{"formula": "Ta2MnB2", "sg": "P4/mbm, no. 127", "xc": "DFT (r2SCAN)", "mean Ta Bader volume [Å^3]": 12.2, "mean Mn Bader volume [Å^3]": 11.3, "mean B Bader volume [Å^3]": 10.1}
{"formula": "ZrFe", "sg": "Pm-3m, no. 221", "xc": "DFT (r2SCAN)", "mean Zr Bader volume [Å^3]": 14.4, "mean Fe Bader volume [Å^3]": 17.9}
{"formula": "La3Rh2Al4", "sg": "C2/m, no. 12", "xc": "DFT (r2SCAN)", "mean La Bader volume [Å^3]": 24.2, "mean Rh Bader volume [Å^3]": 29.9, "mean Al Bader volume [Å^3]": 18.4}
{"formula": "Ca2GeBr6", "sg": "P-31m, no. 162", "xc": "r2SCAN+rVV10", "mean Ca Bader volume [Å^3]": 13.6, "mean Ge Bader volume [Å^3]": 17.8, "mean Br Bader volume [Å^3]": 39.0}
{"formula": "CoSn4", "sg": "Ccce, no. 68", "xc": "DFT (r2SCAN)", "mean Co Bader volume [Å^3]": 14.6, "mean Sn Bader volume [Å^3]": 24.3}
{"formula": "KMgAsI6", "sg": "P312, no. 149", "xc": "r2SCAN+rVV10", "mean K Bader volume [Å^3]": 22.5, "mean Mg Bader volume [Å^3]": 6.5, "mean As Bader volume [Å^3]": 18.5, "mean I Bader volume [Å^3]": 50.9}
{"formula": "Ba2Ag3Zn4Al", "sg": "P-4m2, no. 115", "xc": "DFT (r2SCAN)", "mean Ba Bader volume [Å^3]": 27.1, "mean Ag Bader volume [Å^3]": 25.3, "mean Zn Bader volume [Å^3]": 20.5, "mean Al Bader volume [Å^3]": 19.2}
{"formula": "SrMn3(BO3)4", "sg": "C2, no. 5", "xc": "r2SCAN+U", "mean Sr Bader volume [Å^3]": 15.4, "mean Mn Bader volume [Å^3]": 7.5, "mean B Bader volume [Å^3]": 1.5, "mean O Bader volume [Å^3]": 13.1}
{"formula": "Mg3Cu8Ag", "sg": "P3m1, no. 156", "xc": "DFT (r2SCAN)", "mean Mg Bader volume [Å^3]": 6.0, "mean Cu Bader volume [Å^3]": 16.1, "mean Ag Bader volume [Å^3]": 19.6}
{"formula": "KGd(SO4)2", "sg": "P-1, no. 2", "xc": "DFT (r2SCAN)", "mean K Bader volume [Å^3]": 19.6, "mean Gd Bader volume [Å^3]": 14.2, "mean S Bader volume [Å^3]": 3.4, "mean O Bader volume [Å^3]": 15.2}
{"formula": "LaMn2Ni3", "sg": "P6/mmm", "xc": "DFT (r2SCAN)", "mean La Bader volume [Å^3]": 20.9, "mean Mn Bader volume [Å^3]": 12.9, "mean Ni Bader volume [Å^3]": 15.7}
{"formula": "YScSb2", "sg": "P4/mmm, no. 123", "xc": "r2SCAN+rVV10", "mean Y Bader volume [Å^3]": 16.1, "mean Sc Bader volume [Å^3]": 13.0, "mean Sb Bader volume [Å^3]": 40.5}